Calculated properties

(11-22) Mn3O8Re surface [P-3m1] by r²SCAN => surface energy 0.80 J/m2
GeSe2S [P21/c] by HSE06 with spin-orbit coupling => computed band gap 2.45 eV
Al2BaO6Te [Pmn2_1] by r²SCAN => magnetic moment 0.00 μB/atom
Tl2YAuS3 [P21/m] by a learned potential, on a structure that the potential relaxed and DFT didn't => volume by a learned potential, on a structure that it relaxed and DFT didn't 25.50 Å³ per atom, formation energy by a learned potential, on a structure that it relaxed and DFT didn't -0.949 eV per atom, energy above rivals by a learned potential, on a structure that it relaxed and DFT didn't 105 meV per atom
GaHfMgO6Sc [R3], non-spin-polarized by r²SCAN => density 6.24 g/cm³, cohesive energy 6.37 eV/atom
As2SeZn4 [P3m1] by r2SCAN+rVV10 => volume 21.0 Å³/atom
BO6PdTa [C2/c] by r²SCAN => magnetic moment 0.00 μB/atom
O4SiZn2 [I-42d] by HSE => Young's modulus in HSE06 136 GPa, shear modulus in HSE06 51 GPa, bulk modulus 146 GPa